DFT results

Crystal	Case	Functional	Remark	Result
Σ9 (221)[1-10] symmetric tilt grain boundary in fluorite CoSi2	-	PBEsol	not checked against measurements; may include another fault beside the boundary; a lower structure may exist	work of separation 2.88 J/m²
the (103) twin boundary in MnP-type NiSi	-	PBEsol	not checked against measurements; a lower structure may exist; the cut leaves faces that lie above the crystal's plain ones	work of separation 3.98 J/m²
Σ3 (112)[1-10] symmetric tilt grain boundary in bcc W	-	PBEsol	not checked against measurements	work of separation 6.84 J/m²
Σ15 (5-12)[11-2] symmetric tilt grain boundary in CsCl-type NiAl	-	PBEsol	not checked against measurements	work of separation 3.62 J/m²
the (40-45) twin boundary in WC-type TaN	-	r2SCAN	not checked against measurements; a lower structure may exist; the cut leaves faces that lie above the crystal's plain ones	work of separation 4.55 J/m²
fcc aluminum (111) junction containing 8 nitrogen atoms per square nanometre at the interface	aligned leads with parallel close-packed rows, layers given bottom to top	RPBE	the same calculation in r2SCAN missed its lab check; an idealized interface; the parted faces rebuild	work of separation (at the weakest cut) 1.22 J/m²
Σ3 (11-1)/(-1-15)[1-10] asymmetric tilt GB in B1-TiC	-	PBEsol	not checked against measurements	work of separation 4.53 J/m²
Σ31 (651)[-111] symmetric tilt grain boundary in fcc Rh	-	r2SCAN	not checked against measurements	work of separation 3.95 J/m²
symmetrical tilt grain boundary (33-62)[1-100] in hcp ruthenium	-	RPBE	not checked against measurements	work of separation 4.43 J/m²
the Si-terminated fluorite NiSi2(111) / 8 C atoms per nm² / Si-terminated fluorite NiSi2(111) junction	listed from the bottom up, close-packed rows parallel, the two leads aligned	r2SCAN	this method missed its lab check; an idealized interface; a lower structure may exist	work of separation (at the weakest cut) 2.04 J/m²
(32-54) twin grain boundary in WC-structure MoP	-	r2SCAN	not checked against measurements	work of separation 2.67 J/m²
the (10-15)[1-210] symmetric tilt grain boundary in hcp Hf	-	RPBE	not checked against measurements; may depend on the cell's size	work of separation 2.61 J/m²
the Σ31 (7-32)[11-2] symmetric tilt grain boundary in bcc Nb	-	PBEsol	not checked against measurements	work of separation 4.19 J/m²
bcc Mo(110) / 45.5 O atoms per nm² / hcp Ru(0001) junction	from bottom to top, interface supercell of 14:15 surface cells, strain no more than 1.4%, close-packed rows 11° off those of the crystal before	PBEsol	the same calculation in r2SCAN missed its lab check; an idealized interface; the parted faces rebuild; a lower structure may exist	work of separation (at the weakest cut) 0.90 J/m²
the Σ37 (743)[-111] symmetric tilt grain boundary in bcc Mo	-	RPBE	not checked against measurements; may depend on the cell's size	work of separation 4.19 J/m²
the Σ17 (334)[1-10] symmetric tilt grain boundary in diamond-cubic Si	-	HSE06	not checked against measurements; may depend on the cell's size	work of separation 2.48 J/m²